{"formula": "CoCu2Al7", "sg": "I4/mmm", "xc": "r2SCAN meta-GGA", "magnetic moment [μ_B/atom]": 0.00}
{"formula": "Sn₄As₃Te", "sg": "R3̄m, no. 166", "xc": "rev-vdW-DF2", "magnetic moment [μ_B/atom]": 0.00}
{"formula": "HgZn7Te8", "sg": "F-43m", "xc": "HSE06 hybrid DFT", "magnetic moment [μ_B/atom]": 0.00}
{"formula": "Ba₇Ru₂O₁₂", "sg": "P2₁, no. 4", "xc": "r2SCAN meta-GGA", "magnetic moment [μ_B/atom]": 0.00}
{"formula": "YThAs₂", "sg": "I4₁/amd, no. 141", "xc": "r2SCAN+rVV10", "magnetic moment [μ_B/atom]": 0.00}
{"formula": "hexagonal BaAl2O4", "sg": "P63", "xc": "r2SCAN meta-GGA", "magnetic moment [μ_B/atom]": 0.00}
{"formula": "CuSiTe₂", "sg": "C2/m, no. 12", "xc": "r2SCAN+rVV10", "magnetic moment [μ_B/atom]": 0.00}
{"formula": "ordered ZnGa₀.₅Al₀.₅", "sg": "R3m, no. 160", "xc": "r2SCAN+rVV10", "magnetic moment [μ_B/atom]": 0.00}
{"formula": "CsPrS₂", "sg": "R3̄m, no. 166", "xc": "r2SCAN+rVV10", "remark": "4f moments left out", "magnetic moment [μ_B/atom]": 0.00}
{"formula": "BiMgSiF9", "sg": "R3c", "xc": "rev-vdW-DF2", "magnetic moment [μ_B/atom]": 0.00}
{"formula": "Y₂Hg₉Ge₄F₂₄", "sg": "P1̄, no. 2", "xc": "r2SCAN+D4", "magnetic moment [μ_B/atom]": 0.00}
{"formula": "NiPd₃O₆", "sg": "R3, no. 146", "xc": "r2SCAN+U", "magnetic moment [μ_B/atom]": 0.00}